Calculated properties

Compound	Space group	Case	Method	Result
Cu2Ru2Co3	C2/m	with the lattice vectors of Co3Ni2Cu2	DFT-PBEsol	mean NN distance 2.402 Å; average distance from the Ru site to its 12 nearest neighbors 2.490 Å
Hf3Ge2	P4/mbm	shear strain of +4.5% between the [001] and [110] directions	DFT-r2SCAN	mean NN distance 2.693 Å; distance from germanium to the closest atom in its first coordination shell 2.633 Å; longest Ge–neighbour distance in the first coordination sphere 2.905 Å
PuNTe	P4/nmm	+3% biaxial strain in (001), no Poisson relaxation	DFT-PBEsol	mean NN distance 2.585 Å; distance from nitrogen to the closest atom in its first coordination shell 2.252 Å; longest N–neighbour distance in the first coordination sphere 2.252 Å
cubic HfCs2Br6	-	with the lattice vectors of Cs2PoBr6	DFT-r2SCAN	mean NN distance 2.917 Å; average distance from the Hf site to its 6 nearest neighbors 2.623 Å
Li2TaBiO6	R3	+4.5% shear strain between [0001] and [11-20]	DFT-r2SCAN	mean NN distance 1.967 Å; distance from tantalum to the closest atom in its first coordination shell 1.938 Å; longest Ta–neighbour distance in the first coordination sphere 2.063 Å
C6H8Cl2N2Pd	P2/c	+2% biaxial strain in (010), no Poisson relaxation	r²SCAN+rVV10	mean NN distance 1.278 Å; distance from nitrogen to the closest atom in its first coordination shell 1.024 Å; longest N–neighbour distance in the first coordination sphere 1.028 Å
PdCaP	P63/mmc	+2% biaxial strain in (10-10), no Poisson relaxation	DFT-r2SCAN	mean NN distance 2.628 Å; distance from calcium to the closest atom in its first coordination shell 3.162 Å; longest Ca–neighbour distance in the first coordination sphere 3.205 Å
GaPt2	P63/mmc	with the lattice vectors of Pt2Al	DFT-r2SCAN	mean NN distance 2.576 Å; average distance from the Ga site to its 11 nearest neighbors 2.729 Å